Computed values

formula  case  theory  remark  result
V_Nb in a-NbN  arithmetic mean over sites  PBEsol on r2SCAN geometries  not checked against measurements; a learned potential made the glass; sites were chosen for an easy hop of the host's atom  vacancy formation energy with μ_Nb = E_bulk(Nb) 1.73 eV
dissociation of adsorbed CH3C(CH2)OH into adsorbed CH3C(CH)OH and H on the Al/Rh-terminated RhAl(110) surface  -  rev-vdW-DF2  -  r(C···H) of the scissile bond in the transition structure 1.68 Å; modulus of the imaginary harmonic frequency of the transition structure on a rigid slab 748 cm⁻¹; Bader charge on the adsorbate in the transition state (net) -0.59 e; E_ZPE(TS) − E_ZPE(IS) -0.15 eV
water molecule taken up intact or as two OH groups by an amorphous oxide of indium, gallium and zinc in the atomic ratio 1:1:2  at a site beside a void where it rests at charge 0 as two hydroxyls, with O bonded to Ga at 1.87 Å, Zn at 2.03 Å, and O bonded to Zn at 2.04 Å, Zn at 2.19 Å, In at 2.19 Å, Fermi level at the conduction band minimum, against water vapour  HISS  a learned potential made the glass; not checked against measurements, and a related check on crystals missed; without dispersion; one site in one model; includes a lasting rearrangement of the glass  defect formation energy E^f[X^q] for q = 0 -0.92 eV
clean InP(001) with the (2×4) mixed-dimer reconstruction  reaction H2O(g) → OH* + H* (dissociative adsorption; OH goes to the In atom and H to the P atom) at the two atoms of one dimer (bare In and bare P), A = 2.77 nm² per surface cell  ωB97M-V//r2SCAN+rVV10  r2SCAN+rVV10 missed its lab check on barriers  activation energy from the adsorbed state 1.06 eV; transition-state energy relative to the separated reactants 0.47 eV; barrier for the reverse reaction 0.91 eV
(01-12)-oriented InF3 surface  reaction In* + 3 F* + 3 HBr(g) → In vacancy + InBr3(g) + 3 HF(g) at a top In atom (originally bonded to 6 F), surface area of 1.17 nm² per cell  r2SCAN+rVV10  this method missed its lab check on which materials etch  overall energy of reaction per atom etched 2.57 eV
ionizing collision of an electron with a free TiF(OH)2 molecule producing Ti(OH)2 + F⁺ + 2e  -  PBE0-D3(BJ)//ωB97X-D3(BJ)  not checked against measurements  thermochemical threshold Eth(0 K) 23.67 eV
β-Si3N4(0001) with 6.0 F and 6.0 NH per nm²  etch step (*N)2SiF2 + HF(g) → (*N)SiF3 + *NH (HF breaking the Si-N back bond; once the site has reacted with 1 HF; the site also has a dative bond to *NH2), 1.50 nm² cell  r2SCAN+rVV10  charges from the smooth valence density  summed Bader partial charge of the atoms supplied by the gas (transition state) -0.20 e
oxygen interstitial impurity at the (110) twin interface in MnP-type NiSi  one segregated atom for every 0.68 nm² of boundary  DFT (PBEsol)  not checked against measurements; the fracture surfaces are metastable  change in Griffith work of interfacial separation per solute atom (Rice-Wang, negative if embrittling), solute at the energetically preferred site on either fracture surface -2.15 eV
clean 2×1-reconstructed Si(001) surface  gain peak (mostly the Ge-H stretch of GeH bonded to three Si) in the infrared difference spectrum (after less before, reacting groups only, field normal to the surface, 20 cm-1 line width) of the step AsH3(g) → AsH2* + H* (at the two atoms of one dimer (bare Si and bare Ge)), in-plane cell area of 2.4 nm²  r2SCAN+rVV10  the product may have lower forms  harmonic vibrational wavenumber ν̃ 2081 cm⁻¹
SiI2N(C(CH3)(NCH3))(CH3)* → Me-amd* + SiI2* on Si-terminated RhSi(011) (MnP-type, b < a < c)  Me-amd: N,N'-dimethylacetamidinate  rev-vdW-DF2  not checked against measurements  reaction energy for separately adsorbed reactants and products -0.25 eV
amorphous In-Ga-Zn oxide (In:Ga:Zn = 1:1:4)  O atom (bonded to 1 In and 3 Zn; 3.89 Å from the defect) at an O vacancy (charge +2; the missing O was bonded to 1 In, 1 Ga and 1 Zn; nearest metals In at 2.3 Å, Zn at 2.5 Å, Ga at 2.7 Å, In at 3.4 Å and In at 3.5 Å)  r2SCAN meta-GGA  not checked against measurements; a learned potential made the glass; without the cell's charged background, about 0.2 eV higher per unit of positive charge; with the core hole its sign may differ  initial-state oxygen 1s core-electron binding energy minus its mean value in the film without defects 0.18 eV; change in the atom's initial-state O 1s binding energy on introducing the defect 0.13 eV
amorphous In-Ga-Zn oxide (In:Ga:Zn = 5:1:3)  O atom (bonded to 1 In, 1 Ga and 1 Zn; 3.03 Å from the defect) at interstitial H (charge -1; as H on metal; nearest metals In at 1.8 Å, In at 2.3 Å, In at 2.4 Å, Zn at 2.7 Å and In at 3.4 Å)  r2SCAN meta-GGA  such values missed their lab check; a learned potential made the glass; usually not the lowest form at this charge; includes a lasting rearrangement of the glass  C_Q (e²qQ/h) of ¹⁷O 4.62 MHz; EFG tensor asymmetry 0.34
TiBr4/W(110), clean surface  non-dissociative adsorption, θ = 0.88 nm⁻²  vdW-DF2  the same calculation in r2SCAN+rVV10 missed its lab check; partly dissociated, with a bond stretched by over 18%; at best metastable, as a reacted form is lower in r2SCAN+rVV10  electronic adsorption energy ΔE_ads, exothermic negative -2.26 eV
one added water molecule (whole or as two hydroxyls) in amorphous In-Ga oxide (In:Ga = 1:2)  at a site beside a void where it rests at charge 0 as two hydroxyls, with O bonded to Ga at 1.92 Å, Ga at 2.12 Å, In at 2.48 Å, and O bonded to Ga at 1.98 Å, Ga at 1.98 Å  HISS  a learned potential made the glass; not checked against measurements, and a related check on crystals missed; one site in one model  energy of the hydroxyl pair with respect to the undissociated molecule -1.23 eV
bare Ru(0001) surface  reaction TiBr4 → TiBr3* + Br*, 10 Pa gas pressure, 1.01 nm² cell  transition-state theory on r2SCAN+rVV10  this method missed its lab check on sticking probabilities; a higher saddle may lie on the way; other bonds change too; the adsorbed molecule has a nearly broken bond  activation energy for reaction out of the adsorbed state from the Arrhenius equation at 250 °C 0.11 eV; lg(A/s⁻¹) for the forward reaction of the adsorbed reactant, T = 250 °C 12.6; lg(k/s⁻¹) for the reaction starting from the adsorbed state, 250 °C 11.5; log10 of the site-normalised forward rate (s⁻¹) at 250 °C, reverse step neglected 4.1
surface-hydroxylated m-HfO2(-111) (2.3 OH_t and 2.3 OH_br per nm²)  C atom (in C4H10O3P; bonded to 2 H and 2 C; one of 2 alike) of reacted BuPO3H2 (split into C4H10O3P (on Hf) and H (on O)), adsorbed at a surface density of 0.76 × 10¹⁴ per cm²  HSE06 ΔSCF on r2SCAN+rVV10 geometries  its lab check passed, but had no case like this; other products may be lower  binding energy Eb of the carbon 1s level with respect to the vacuum level of the surface without adsorbates (calibrated to one measured line) 290.52 eV